Simulation summary

| Formula | Symmetry | Method | CBM shift per unit temperature at 300 K excluding lattice expansion [meV/K] | CBM ZPR (fixed lattice) [meV] | Electron–phonon renormalisation of the conduction band minimum at 300 K with fixed lattice parameters [meV] |
|---|---|---|---|---|---|
| SrHfO3 | Pnma | r²SCAN | -0.07 | -164 | -170 |